DFT results

| Compound | Case | Method | Density of states within about 0.2 eV of the Fermi energy [states/eV per atom] | Spin polarization near the Fermi level [%] | Largest on-site spin moment [μ_B] |
|---|---|---|---|---|---|
| Zr6CuAs2 | (10-10) film, about 13 Å thick (on the ordered crystal's own axes), with Ti for the outermost Zr | GGA-PBEsol | 1.037 | 16.51 | 0.612 |